Computed values

Calculations on NaCl-type thallous iodide(001) surface (14.2 Å thick layer) with HSE yield an EA of 2.63 eV. As measured, TlI (Cmcm) has an electron affinity of 3 eV (p-type).